- scandium manganese antimonide Sc6MnSb2 (No. 189): r²SCAN shear modulus 42 GPa, Young's modulus 105 GPa
- SrLa2WO7 (P21/c): HSE calculated least direct gap 4.58 eV
- titanium antimonide Ti3Sb (No. 223): r²SCAN bulk modulus 120 GPa
- ZrMnPd6 (P4/mmm): r²SCAN density 10.52 g/cm³, energy above competing phases 1 meV/atom, cohesive energy 4.80 eV/atom, states at Fermi level 0.58 per eV per atom
- Hf3Te4 (C2/m): r2SCAN+rVV10 formation energy -0.87 eV per atom
- Cd2SnSiP4 (I-4), Mn on Si's site: r2SCAN, against HSE06's band edges defect's donor level, below the conduction-band bottom 1.44 eV, defect's acceptor level, above the valence-band top 0.79 eV, defect's deepest level, from the nearer band edge 0.79 eV, peak of the defect's emission 0.99 eV, defect's classical barrier to capture 1.44 eV
- actinium oxide Ac2O3 (No. 164): r²SCAN static dielectric constant 24.1
- YSc2O4 (Cmcm), (023) surface: r2SCAN+rVV10 work function 3.62 eV
- Ba8Sr7Bi8ZnIn8O48(010) slab (No. 1): r²SCAN (remark: may be polar) surface energy 1.04 J/m²
- strontium silicide SrSi2 (No. 164), (01-11) surface plane: RPBE adsorption energy of H by RPBE -0.27 eV, adsorption energy of N by RPBE -0.34 eV, adsorption energy of H less that of N by RPBE 0.067 eV
- monoclinic K2SnBr6: r²SCAN bulk modulus 11 GPa; vs measured: K2SnBr6 (phase not stated): bulk modulus 12.5 GPa
- AsSe2(001) slab (No. 5): band alignment in G0W0 (on r2SCAN's bands) ionisation energy by G0W0 5.55 eV, electron affinity by G0W0 4.33 eV, margin for making hydrogen at pH 7 by G0W0 -0.31 eV, margin for making oxygen at pH 7 by G0W0 0.30 eV, limiting margin for splitting neutral water by G0W0 at the most stable face -0.31 eV